We ran r²SCAN on Pt2RhAl (Cmmm) and found that its field gradient Vzz (Pt) is 11.3 ×10²¹ V/m² and its field gradient's asymmetry (Pt) is 0.84.
When monoclinic GaIr₂Ba₂ (C2/c) is calculated with r²SCAN, the field gradient Vzz (Ir) is -23.3 ×10²¹ V/m² and the field gradient's asymmetry (Ir) is 0.54.
We ran r²SCAN on monoclinic AuPdSr (C2/m) and found that its field gradient Vzz (Au) is 13.8 ×10²¹ V/m², its field gradient's asymmetry (Au) is 0.06, its quadrupole coupling size (Au) is 183 MHz and its highest NQR line (Au) is 91.4 MHz.
When Ba12Zn6Al (Im-3) is calculated with r²SCAN, the field gradient Vzz (Ba) is 6.64 ×10²¹ V/m², the field gradient's asymmetry (Ba) is 0.49, the quadrupole coupling size (Ba) is 37.9 MHz, the highest NQR line (Ba) is 19.7 MHz, the field gradient Vzz (Zn) is -3.22 ×10²¹ V/m² and the field gradient's asymmetry (Zn) is 0.91.
When tetragonal Pt₉MoMg₂ (P4/mmm) is calculated with r²SCAN, the field gradient Vzz (Mo) is 0.87 ×10²¹ V/m².
When orthorhombic PtSi₂ (Pnnm) is calculated with r²SCAN, the field gradient Vzz (Pt) is 24.3 ×10²¹ V/m² and the field gradient's asymmetry (Pt) is 0.36.
We ran r²SCAN on monoclinic Au₄Pt₂Pd₃ (C2/m) and found that its field gradient Vzz (Pt) is -8.32 ×10²¹ V/m² and its field gradient's asymmetry (Pt) is 0.14.
When orthorhombic Ga₆Au₂Pd (Immm) is calculated with r²SCAN, the field gradient Vzz (Au) is 1.04 ×10²¹ V/m², the field gradient's asymmetry (Au) is 0.75, the quadrupole coupling size (Au) is 13.7 MHz and the highest NQR line (Au) is 7.45 MHz.
When monoclinic Pt₂Sr₃Sb₄ (C2/m) is calculated with r2SCAN+rVV10, the field gradient Vzz (Pt) is 13.3 ×10²¹ V/m² and the field gradient's asymmetry (Pt) is 0.90.
When rhombohedral Au₃YF₁₂ (R3̄c) is calculated with r²SCAN, the field gradient Vzz (Au) is -20.7 ×10²¹ V/m², the field gradient's asymmetry (Au) is 0.14, the quadrupole coupling size (Au) is 274 MHz and the highest NQR line (Au) is 137 MHz.
We ran r²SCAN on CrMnPt14 (P4/mmm) and found that its field gradient Vzz (Cr) is 0.71 ×10²¹ V/m², its quadrupole coupling size (Cr) is 2.58 MHz and its highest NQR line (Cr) is 1.29 MHz.
We ran r²SCAN on orthorhombic AuY₃N (Cmcm) and found that its field gradient Vzz (Au) is 32.1 ×10²¹ V/m², its field gradient's asymmetry (Au) is 0.12, its quadrupole coupling size (Au) is 425 MHz and its highest NQR line (Au) is 213 MHz.